At the PBEsol level, Rh2NiCu2Al5 (C2/m) (-1.6% uniaxial strain along [010]) shows a D(E) averaged from about 0.2 eV below to about 0.2 eV above EF of 0.310 states/eV per atom, an energy relative to the unstrained structure of 2.459 meV/atom and a σ_uniaxial (tensile > 0) of -3.527 GPa. According to r²SCAN, YScGa2N4 (P4/mmm) (remark: doubtful) has a D(E) averaged from about 0.2 eV below to about 0.2 eV above EF of 0.041 states/eV per atom. At the rSCAN level, Pt4GeSi3 (Pm) (+1.6% uniaxial strain along [010]) shows a D(E) averaged from about 0.2 eV below to about 0.2 eV above EF of 0.227 states/eV per atom. According to AM05, rock-salt TiN (Fm-3m) (+1.5% biaxial strain in the (001) plane) has a D(E) averaged from about 0.2 eV below to about 0.2 eV above EF of 0.415 states/eV per atom, a mean Fermi speed of 7.171 10⁵ m/s, an energy relative to the unstrained structure of 8.844 meV/atom and an average in-plane stress (σxx + σyy)/2 (tensile > 0) of 9.966 GPa. According to PBE, PtPdGeSi (P21/m) (+0.5% biaxial strain in the (100) plane) has a D(E) averaged from about 0.2 eV below to about 0.2 eV above EF of 0.282 states/eV per atom. According to LDA, Ru2IrAg (C2/m) has a D(E) averaged from about 0.2 eV below to about 0.2 eV above EF of 1.327 states/eV per atom and a mean Fermi speed of 3.017 10⁵ m/s. At the r2SCAN+D4 level, Mg2SbSe2 (P63/mmc) (remark: doubtful) shows a D(E) averaged from about 0.2 eV below to about 0.2 eV above EF of 0.722 states/eV per atom. At the LDA level, rutile WO2 (remark: doubtful) shows a D(E) averaged from about 0.2 eV below to about 0.2 eV above EF of 0.228 states/eV per atom. According to PBE, a 2D form of WTiSe3Te has a D(E) averaged from about 0.2 eV below to about 0.2 eV above EF of 0.561 states/eV per atom. At the PBEsol level, Ge2Si (Fm-3m) shows a D(E) averaged from about 0.2 eV below to about 0.2 eV above EF of 0.499 states/eV per atom and a mean Fermi speed of 11.79 10⁵ m/s. At the LDA level, B2 InY (Pm-3m) shows a D(E) averaged from about 0.2 eV below to about 0.2 eV above EF of 0.464 states/eV per atom and a mean Fermi speed of 4.015 10⁵ m/s. According to PBEsol, Ni3Cu3Sn2 (R-3m) (at 15 GPa) has a D(E) averaged from about 0.2 eV below to about 0.2 eV above EF of 0.422 states/eV per atom. According to r2SCAN+rVV10, Ir2RhNiAl4 (P4mm) (+2.25% biaxial strain in the (001) plane) has a D(E) averaged from about 0.2 eV below to about 0.2 eV above EF of 0.290 states/eV per atom. According to PBEsol, ZrNbO4 (P-4m2) (-0.75% biaxial strain in the (001) plane) (remark: doubtful: the average over energy may be far from the value at the Fermi level itself, and can even change the other way) has a D(E) averaged from about 0.2 eV below to about 0.2 eV above EF of 0.638 states/eV per atom. At the PBE level, Cd2AsF (R-3m) (at 10 GPa) shows a D(E) averaged from about 0.2 eV below to about 0.2 eV above EF of 0.044 states/eV per atom. At the PBE level, Ba2ZrRuO6 (Fm-3m) (at 1.5 GPa) shows a D(E) averaged from about 0.2 eV below to about 0.2 eV above EF of 0.246 states/eV per atom and a maximum site-projected spin moment of 1.313 μ_B.